{"compound": "K4SrSe2F2", "space_group": "P4/mmm", "system": "+1.2% uniaxial strain along [001]", "method": "PBE+D3(BJ)", "unit-cell parameter a [Å]": 4.703, "c-axis lattice parameter [Å]": 14.80, "calculated density [g cm⁻³]": 2.232, "mean nearest-neighbor separation [Å]": 2.766, "distance from potassium to the closest atom in its first coordination shell [Å]": 2.517, "distance from K to its farthest first-shell neighbor [Å]": 2.517}
{"compound": "trigonal AgRbI2", "space_group": "P-3m1", "system": "at 3 GPa", "method": "DFT-r2SCAN", "lowest optical phonon frequency at Γ (imaginary shown as negative) [cm-1]": 61.74}